DFT results

Compound & Symmetry & Case & Method & Result \\
\hline
As2Se3 & C2/m, no. 12 & +3% [100] uniaxial strain & rVV10 & strain energy per atom 2.324 meV atom⁻¹; uniaxial normal stress (compression negative) 0.906 GPa \\
CsK3AuCl3 & Pm-3m, no. 221 & (111) plane strained biaxially by +3%, remaining dimensions unchanged & DFT-PBEsol & strain energy per atom 6.188 meV atom⁻¹; average in-plane normal stress (+ tensile, − compressive) 0.878 GPa \\
Sr2Sb2O2S3 & C2/m, no. 12 & (001) plane strained biaxially by +2.4%, remaining dimensions unchanged & DFT-r2SCAN & strain energy per atom 9.302 meV atom⁻¹; average in-plane normal stress (+ tensile, − compressive) 2.622 GPa \\
Te2O3F2 & P-1 & -1% biaxial strain in the (001) plane & rVV10 & strain energy per atom 0.783 meV atom⁻¹; average in-plane normal stress (+ tensile, − compressive) -0.883 GPa \\
Sc2AlN3 & C2/m & +0.75% shear strain between [010] and [100] & DFT-PBEsol & strain energy per atom 0.259 meV atom⁻¹; shear component of the stress tensor 1.078 GPa \\
CdZn4S2Te3 & R3m & +0.8% biaxial strain in the (10-10) plane & DFT-PBEsol & strain energy per atom 0.979 meV atom⁻¹; average in-plane normal stress (+ tensile, − compressive) 0.765 GPa \\
ScZn2SbO6 & R3, no. 146 & +3.6% [0001] uniaxial strain & DFT (LDA) & strain energy per atom 8.399 meV atom⁻¹; uniaxial normal stress (compression negative) 6.981 GPa \\
BeS & P42/mnm & -0.5% uniaxial strain along [001] & DFT (LDA) & strain energy per atom 0.204 meV atom⁻¹; uniaxial normal stress (compression negative) -0.864 GPa \\
Al2BP3 & Imm2, no. 44 & +0.75% biaxial strain parallel to (001) & SOGGA11 & strain energy per atom 0.963 meV atom⁻¹; average in-plane normal stress (+ tensile, − compressive) 1.234 GPa \\
BeLiVO4 & I-4, no. 82 & +2.25% biaxial strain parallel to (100) & SevenNet-0 (machine-learned potential) & strain energy per atom 3.427 meV atom⁻¹; average in-plane normal stress (+ tensile, − compressive) 2.084 GPa \\
MgCdSSe & P3m1 & +3% biaxial strain in the (0001) plane & AM05 & strain energy per atom 11.65 meV atom⁻¹; average in-plane normal stress (+ tensile, − compressive) 2.360 GPa \\
Hf2S & P63/mmc & +1.2% biaxial strain in the (10-10) plane & DFT-PBEsol & strain energy per atom 4.420 meV atom⁻¹; average in-plane normal stress (+ tensile, − compressive) 3.010 GPa \\